When HfZr3O [Pm-3m] is calculated with HSE06 hybrid DFT, the volume is 18.5 Å³ per atom.